* tetragonal MnN (space group I4/mmm): HSE06 net spin moment 0.00 Bohr magnetons per atom
* trigonal Cl6GeScTl (space group P312): HSE06 calculated band-gap energy 4.18 eV